Computed values

Crystal  System  Theory  Remark  Mixing energy relative to isostructural Ga₈Se₅S₃ and Ga₈Se₅Te₃ sheets [meV/atom]
Ga₈Se₅TeS₂  two-dimensional structure  MS2  doubtful: it includes the strain energy of another functional's geometry  3.920